Simulation summary

* O vacancy next to 2 substitutional N on 2 neighboring O sites, near the interface of amorphous SiO2 on amorphous InGaZnO4, in the amorphous InGaZnO4, 3.3 Å away from interface 1: r²SCAN (remark: one site in one model; a metastable level in HSE06; the glass itself may hold the carrier; the same calculation in HSE06 missed its lab check) transition level above valence band of amorphous InGaZnO4 (+1/0) 0.51 eV